Within PET-OMAD-S (machine-learned potential), Ge3Si3N8 [R3] is found to have a Voigt–Reuss–Hill shear modulus of 116.1 GPa, a VRH-averaged elastic modulus E of 296.8 GPa, an elastic constant C11 of 412.3 GPa, an elastic constant C12 of 141.9 GPa, an elastic constant C13 of 113.0 GPa and an elastic constant C33 of 446.0 GPa. orthorhombic ordered Ge0.5Sn0.5O2 [Cmmm, #65] was studied in rigid-ion Morse (force field), where its Voigt–Reuss–Hill shear modulus equals 136.7 GPa and its VRH-averaged elastic modulus E equals 346.2 GPa.